First-principles data

The reaction Sb(CH3)3(g) → Sb(CH3)2* + CH3* (dissociative adsorption; Sb(CH3)2 goes to the P atom and CH3 to the In atom) at two bonded surface atoms (bare In and bare P) on adsorbate-free InP(110) (A_cell = 1.47 nm²) was studied in r2SCAN+rVV10 (remark: so low a frequency is only rough), where its lower limit on νi of the TS imaginary mode equals 188 1/cm.

a near-interface interstitial H atom in the SiO2-on-GaN(1-100) stack (0.1 Å into the amorphous SiO2 from interface 1, bonded to 1 O at charge +1, bonded to 1 Si at charge -1, Fermi level at the VBM of GaN, against H2 molecules) was studied in r2SCAN (remark: one site in one model; not checked against measurements), where its defect formation energy in charge state -1 equals 2.69 eV.

Within r2SCAN, an Ag_C center in ZrC (space group #225) is found to have a Bader charge on Ag of -0.86 e, a local magnetic moment on Ag of 0 Bohr magnetons, a relaxation volume ΔV_rel of 16.1 Å³, a shortest Ag-Zr interatomic distance of 2.60 Å and a shortest Ag-C interatomic distance of 3.33 Å.

A C atom (bonded to O and 2 C, and to C of the surface; one of 2 alike) of intact adsorbed acetylacetone (enol) on bare 4H-SiC(11-20) (coverage 0.93 per nm²) was studied in r2SCAN ΔSCF on r2SCAN+rVV10 geometries (remark: not checked against measurements; at best metastable, as a reacted form is lower), where its C 1s XPS chemical shift vs. C bonded to O and 2 C in gaseous acetylacetone, C–O 1.25 Å, C–C 1.43–1.50 Å equals -1.03 eV, its initial-state part of the C 1s shift (relative to C bonded to O and 2 C in gaseous Hacac, C-O 1.25 Å, C-C 1.43 to 1.50 Å) equals 0.90 eV and its final-state (screening) part of the C 1s shift (relative to C bonded to O and 2 C in gaseous Hacac, C-O 1.25 Å, C-C 1.43 to 1.50 Å) equals -1.93 eV.

Within ωB97X-D3(BJ), HfF4 + SiH(CH3)3 → HfHF3 + SiF(CH3)3 (gas-phase ligand exchange) is found to have an entropy change from separated reactants to the transition state on the singlet potential energy surface at 298 K and 1 bar of -160.2 J/(mol K) and a zero-point energy correction to the activation enthalpy from separated reactants (singlet pathway) of 4.1 kJ/mol.

Within r2SCAN+rVV10, an O vacancy with added 2 H near the interface of amorphous HfO2 on monolayer MoS2 (1.1 Å into the amorphous HfO2 from interface 1) (remark: one site in one model; the defect moves or rebonds away from this site; a lower structure may be missing; the passivant doesn't stay bonded at the defect; not checked against measurements) is found to have a binding energy (positive if bound) relative to 2 free H atoms (Fermi level at the VBM of monolayer MoS2) of 7.89 eV and a binding energy (positive if bound) relative to 2 free H atoms (Fermi level at mid-gap of monolayer MoS2) of 6.16 eV.

the reaction Al(Me-amd)(CH3)2* → Al(Me-amd)(CH3)* + CH3* on Al-terminated Ni2Al3(10-11) (Me-amd: N,N'-dimethylacetamidinate) was studied in r2SCAN+rVV10//rev-vdW-DF2 (remark: this method puts whole depositions too far uphill), where its ΔE_rxn (species adsorbed separately) equals -0.71 eV.

Within G0W0@ωB97X-D3(BJ)//ωB97X-D3(BJ), gaseous Si2 (name: disilicon) (remark: not checked against measurements) is found to have an IE of occupied level 1, numbered from the top with degenerate levels merged of 8.0 eV, an IE of occupied level 2, numbered from the top with degenerate levels merged of 8.3 eV, an IE of occupied level 3, numbered from the top with degenerate levels merged of 8.8 eV, an IE of occupied level 4, numbered from the top with degenerate levels merged of 11.9 eV, an IE of occupied level 5, numbered from the top with degenerate levels merged of 12.7 eV and an IE of occupied level 6, numbered from the top with degenerate levels merged of 15.9 eV.

Within r2SCAN, an In atom (bonded to 6 O and 1 H; to 6 O without the defect; 2.06 Å from the defect) at an O vacancy with one H 2.7 Å away (charge -1; as H on metal; the missing O was bonded to 3 In and 1 Zn; the metals nearest to the vacant site are In at 1.5 Å, In at 2.1 Å, Zn at 2.2 Å, In at 2.4 Å and In at 3.7 Å) in amorphous InZnO_x (In/Zn = 2/1) (remark: such values missed their lab check, which had only other elements; a learned potential made the glass; it may ionize in a larger cell; metals trap two of the electrons, and in HSE06 such forms are almost never as stable as charge +1) is found to have a ¹¹⁵In NMR quadrupolar coupling parameter C_Q of -168 MHz and an EFG asymmetry parameter η of 0.73.

Within r2SCAN+rVV10, a wurtzite Al0.67Sc0.33N(0001) thin-film capacitor with its top and bottom Al(111) electrodes shorted together (8 cation planes thick, ordered alloy with zigzag chains of the rarer cation, fcc Al strained to fit the film, abrupt single-domain model, polarized from bottom to top, with one N moved from the film's outermost layer into the electrode at the top interface, one per 55 Å², neutral cell, planes counted from the interface that the polarization points away from) (remark: not checked against measurements; an electrode reconstructed) is found to have an out-of-plane polar cation–anion displacement δz in cation plane 1 of 0.48 Å, an out-of-plane polar cation–anion displacement δz in cation plane 2 of 0.50 Å, an out-of-plane polar cation–anion displacement δz in cation plane 3 of 0.51 Å, an out-of-plane polar cation–anion displacement δz in cation plane 4 of 0.50 Å, an out-of-plane polar cation–anion displacement δz in cation plane 5 of 0.50 Å and an out-of-plane polar cation–anion displacement δz in cation plane 6 of 0.50 Å.

Within r2SCAN+rVV10, the reaction Si-H + NH3 → Si-NH2 + H2 of one molecule with one Si-H bond in amorphous H12Si108 (a-Si:H, 10 at.% H) (Si–H bond of 1.51 Å selected to give a low product energy, with 1 H and 3 Si around the attacked Si and 1 Si on the leaving H) (remark: a learned potential made the glass; some cells of the glass have a lower form) is found to have a zero-point shift in the energy of the molecular precursor state at the bond (free gas and empty glass as reference) of 0.06 eV and a zero-point contribution to the reaction energy (referenced to the isolated molecule and the empty glass, by-product in the gas phase) of -0.15 eV.

Within HSE06 on r2SCAN geometries, bulk AlSb (F-43m) in which 3.12% of the antimony sites are occupied by germanium (impurity density 5.4×10²⁰ cm⁻³) (periodically arranged neutral impurities, cell dimensions from r2SCAN+rVV10 for the undoped crystal, no spin-orbit interaction) (remark: this method missed its lab check) is found to have a theoretical bandgap shift upon doping, measured between the host-like band edges of -0.048 eV.